Simulation summary

* zincblende zinc monosulfide in F-43m, No. 216, -3% uniaxial strain along [001]: HSE06 theoretical smallest direct gap 3.170 eV; vs measured: ZnS (sphalerite, F-43m): band gap 3.8 eV (p-type)
* ZrIr2Ga in I4/mmm: MACE-MPA-0 (machine-learned potential) lowest optical phonon at the zone centre (negative if imaginary) 86.48 cm⁻¹